monoclinic CaMgCu₄Si₂Se₆Te₂ (space group Cm) | PBEsol+D3(BJ) (remark: doubtful: it includes the strain energy of another functional's geometry) | alloy formation enthalpy from the Cm parent compounds MgCu₂SiSe₃Te and CaCu₂SiSe₃Te 9.676 meV per atom